Simulation summary

We ran HSE06 ΔSCF on r2SCAN geometries on a metal with a share of the trapped electrons at an O vacancy (charge 0) in amorphous In-Ga-Zn-O (In:Ga:Zn = 2:1:1) (remark: not checked against measurements; a learned potential made the glass; some sites may ionize in a larger cell; some sites include a lasting rearrangement of the glass) and found that its mean In 3d core-level binding-energy shift over the 8 sites bonded to 5 O (relative to the In mean in the defect-free film) is -0.48 eV.
When an O atom (bonded to 1 In and 3 Zn; 2.89 Å from the defect) at interstitial H (charge +1; as a hydroxyl; nearest metals In at 2.6 Å, In at 2.7 Å, Zn at 2.7 Å, Zn at 2.8 Å and Zn at 3.0 Å) in amorphous In-Ga-Zn-O (In:Ga:Zn = 2:1:2) is calculated with r2SCAN (remark: such values missed their lab check; a learned potential made the glass), the ¹⁷O NMR quadrupolar coupling parameter C_Q is 1.42 MHz and the quadrupolar asymmetry is 0.07.
We ran PBEsol on HSE06 geometries on O on N's site in wurtzite AlN [P63mc] (charge 0, spin 1/2, about Cs symmetry, nucleus: Al with 1 O at 1.85 Å and 3 N at 1.86 to 1.89 Å, 3.21 Å from the atom with the most spin) (remark: this charge is never the stable one; the isotropic part lacks core polarization) and found that its isotropic ²⁷Al HFCC is 33.0 MHz and its ²⁷Al dipolar hyperfine coupling b (A_∥ = a_iso + 2b) is 1.59 MHz.
When interstitial F in a stack of amorphous SiO2 between Mo(110) electrodes with 1.8 more O per nm² (5.7 Å from the electrode's outer plane at interface 1, in the amorphous SiO2, 8.9×10¹³ per cm²) is calculated with r2SCAN (remark: one site in one model; includes a wider rearrangement of the stack; only one void was searched; not checked against measurements), the formation energy at the metal gate Fermi level, chemical potential from F2 molecules is -4.29 eV.
When the Ga + Sn system (two neutral atoms in free space) (lowest electronic state found, relative to the separate atoms) is calculated with scalar-relativistic r2SCAN (remark: not checked against measurements), the interatomic potential energy U(r) at r = 0.3 Å is 9485.3 eV, the interatomic potential energy U(r) at r = 0.35 Å is 6364.9 eV, the interatomic potential energy U(r) at r = 0.4 Å is 4480.2 eV, the interatomic potential energy U(r) at r = 0.45 Å is 3190.3 eV, the interatomic potential energy U(r) at r = 0.5 Å is 2269.0 eV and the interatomic potential energy U(r) at r = 0.6 Å is 1233.3 eV.
When an H atom (neighbours Zn at 1.66 Å (which has 4 O); nearest O at 1.96 and 2.36 Å) with the most spin in its sphere at interstitial H (charge 0; as H on metal; nearest metals Zn at 1.7 Å, Ga at 2.4 Å, In at 2.7 Å, Zn at 2.8 Å and Ga at 2.9 Å) in amorphous InGaZnO4 is calculated with r2SCAN (remark: a learned potential made the glass; the structure isn't a minimum in HSE06; this form is never the stable one in HSE06), the s-like net spin within the atom's PAW radius is 0.206 electrons.
We ran HSE06 (relaxed in HSE06) on substitutional N on the O site in amorphous In-Ga-O (In:Ga = 2:1) (at an O site originally bonded to In at 2.08 Å, In at 2.14 Å, In at 2.15 Å, In at 2.40 Å) (remark: a learned potential made the glass; not checked against measurements, and a related check on crystals missed; one site in one model) and found that its effective correlation energy U_eff is 0.57 eV.
When parallel-stacked bilayer WSi2N4 (AbBcBbA BcCaCcB) (sites lettered from the bottom, anions in capitals, in an applied vertical field D/ε0, positive upward, atoms held fixed) is calculated with r2SCAN+rVV10 (remark: not checked against measurements), the out-of-plane electronic polarisability per unit area over ε_0 (gradient of the potential step against field) is 15.31 angstrom.
When the gas-phase dissociative ionization e⁻ + PH2(NEt2) → PH2⁺ + NEt2 + 2 e⁻ is calculated with B2GP-PLYP-D3(BJ)//ωB97X-D3(BJ) (remark: not checked against measurements), the thermochemical threshold at 0 K is 12.50 eV.
We ran optB88-vdW//rev-vdW-DF2 on the reaction Ir(MeCp)* → Ir* + (MeCp)* on Ir(211) (remark: the same calculation in rev-vdW-DF2 missed its lab check; DFT didn't follow the whole path; the saddle is mainly another motion than the bond's breaking) and found that its E_TS − E_IS, with the adsorbed reactant as initial state is 1.35 eV.
We ran r2SCAN on an O atom (bonded to 3 In; 2.85 Å from the defect) at interstitial H (charge -1; as H on metal; nearest metals In at 1.8 Å, In at 2.0 Å, Ga at 2.8 Å, In at 3.0 Å and Ga at 3.1 Å) in In-Ga-O in the amorphous phase (In:Ga at. ratio 3:1) (remark: such values missed their lab check; a learned potential made the glass; usually not the lowest form at this charge) and found that its ¹⁷O NMR quadrupolar coupling parameter C_Q is 2.05 MHz and its quadrupolar asymmetry is 0.22.
We ran r2SCAN+rVV10//rev-vdW-DF2 on the H-transfer step from adsorbed N(CH3)2 to the Mo(321) surface, N(CH3)2* → CH3NCH2* + H* (remark: not checked against measurements) and found that its ΔE_r (each adsorbed species calculated separately) is -0.45 eV.
When gas-phase fragmentation of the PbS⁻ anion to Pb⁻ and atomic S is calculated with ωB97M-V//ωB97X-D3(BJ) (remark: not checked against measurements), the dissociation energy at 0 K is 4.44 eV.
We ran ωB97M-V//ωB97X-D3(BJ) on the gas-phase dissociation MoCp2(NH2)2⁻ → MoCp(NH2)2 + Cp⁻ (remark: not checked against measurements; a ground state's spin is unsure) and found that its dissociation energy at 0 K is 1.06 eV.
When W(CO)6 adsorbed on bare Cu(111) (coverage 1.14 per nm², intact) is calculated with rev-vdW-DF2 (remark: at best metastable, as a reacted form is lower in r2SCAN+rVV10), the min. d(C–Cu), adsorbate C to surface Cu is 2.02 angstrom.
We ran ωB97M-V without VV10//ωB97X-D3(BJ) on gaseous AsClBr (name: bromochloroarsenic) and found that its dipole moment is 1.53 D.